crystal, space group, case, measured, method, remark, result
reaction Co(CO)3(NO)* → Co(CO)3* + NO* on Co/Si-terminated CoSi(100) precovered with 6.8 Cl per nm², -, cell cross-section 1.17 nm^2, -, harmonic transition-state theory on RPBE//rev-vdW-DF2, "the surface itself rearranges; the layer rearranges into a higher form than its reference, and a lower one may exist; may be too fast, as any rise to the separated fragments isn't counted", "log10 of the reaction probability per collision from the gas (300 °C, if the layer doesn't block it) -29.7"
Ge4Y3, "Cmcm, orthorhombic", "r2SCAN-relaxed structure, a < b < c", -, DFT-PBEsol, -, ballistic conductance per area (across the (111) plane) 0.291 ×10¹⁵ S/m²
SiCl* on Ni/Si-terminated NiSi(111) with Si* preadsorbed at 13.0 nm⁻², -, cell cross-section 1.16 nm^2, -, rev-vdW-DF2, -, shortest bond from adsorbate Si to surface Si 2.34 Å; Si-Cl bond length within the adsorbate 2.08 Å
Si-I, -, "Ag substitutional (Ag_{Si}), spin magnetic moments of 2 and 1 μB in charge states +1 and 0, respectively", "Si (Fd-3m): defect level above the valence band = 0.38 eV (for Ag, donor, substitutional, activation energy), defect level below the conduction band = 0.79 eV (for Ag, donor)", DD-r2SCAN, the spin is unsure, transition level above valence band (+1/0) 0.26 eV; transition level below conduction band (+1/0) 0.89 eV